First-principles data

| compound | system | method | remark | E_ads per HCl on the clean slab (negative if exothermic) [eV] |
|---|---|---|---|---|
| freestanding (100)-oriented ZrO2 thin film 6 cation layers thick, cut from the ferroelectric orthorhombic Pca2_1 phase | polar axis c, with 2 HCl taken up on each face per 26 Å² cell | HSE06 on r²SCAN+rVV10 geometries | not checked against measurements; the bare film is only metastable | -1.114 |